r²SCAN on HSE06 geometries run on cassiterite (stannic oxide), point defect Hg_Sn, charge 0, spin 1, about D2h symmetry, nucleus: Sn with 6 O at 2.04 to 2.07 Å, 3.23 Å from the atom with the most spin, mean of 2 alike (remark: the isotropic part lacks core polarization) finished: a_iso(¹¹⁹Sn) = 123 MHz, axial component b of the tin-119 hyperfine tensor (A∥ = A_iso + 2b) = -1.55 MHz